First-principles data

[HSE06] cubic BN (F-43m), Mg-vacancy pair (MgB–VB), charge -1, spin 1/2, about C1 symmetry, nucleus: B with 4 N at 1.50 to 1.58 Å, 1.53 Å from the atom with the most spin (remark: the ground state is unsure; in a test radical the isotropic part was over 25% off the all-electron value): isotropic ¹¹B hyperfine coupling a = -16.7 MHz, axial ¹¹B hyperfine coupling b (A∥ = a + 2b) = 2.51 MHz